cadmium telluride (CdTe) (space group Pnma), using the HgTe cell parameters; B3PW91; calculated lowest direct bandgap 1.985 eV; vs measured: unstrained CdTe (sphalerite, F-43m): band gap 1.5 eV (at Γ)
MgHg$_5$Te$_6$ (space group P3m1), under uniaxial strain of +0.5% in the [11-20] direction; M06-SX; calculated bandgap energy 0.39 eV
ordered Si$_{0.5}$Ge$_{0.25}$Sn$_{0.25}$ (space group Pmm2), ε$_{biax}$ = +3% in the (001) plane; r2SCAN (remark: without LO-TO splitting); highest phonon wavenumber at q = 0 (without LO–TO splitting) 421 cm^-1
L12 TaIr$_3$; MACE-MPA-0 (machine-learned potential); modulus of rigidity (Hill average) 222.1 GPa; modulus of elasticity (Hill average) 560.5 GPa; second-order elastic constant C$_{11}$ 637.5 GPa; second-order elastic constant C$_{12}$ 269.4 GPa; second-order elastic constant C$_{44}$ 251.8 GPa; VRH Poisson's ratio 0.262
BeCu3Te4 (space group P-43m); N12; min. optical phonon freq. at Γ (imag. as negative) 60.60 cm^-1
Pd$_3$Co$_4$Ni (space group Pm); MACE-MPA-0 (machine-learned potential); cell volume per atom 12.8 A^3/atom
NaAgBaCoV$_2$O$_8$ (space group P3m1); PET-OMat-S (machine-learned potential) (remark: without LO-TO splitting); highest phonon wavenumber at q = 0 (without LO–TO splitting) 861 cm^-1
ordered WS$_{1.5}$Te$_{0.5}$, 2D sheet; r2SCAN; electron effective mass 0.40 mₑ
InPd$_6$Te (space group P4/mmm), under uniaxial strain of -1% in the [110] direction; SevenNet-l3i5 (machine-learned potential); cell volume per atom 16.8 A^3/atom
Ag4InSn2Sb (space group I4/mmm); LDA; cell volume per atom 22.0 A^3/atom
ordered KZr$_{0.5}$Ti$_{0.5}$O$_3$ (space group Cm), under uniaxial strain of +1.6% in the [100] direction; r2SCAN+rVV10; electron effective mass 1.63 mₑ
chalcopyrite CuBSe$_2$, (001) in-plane biaxial strain of -4.5%, no out-of-plane cell relaxation; HSE06; calculated bandgap energy 2.46 eV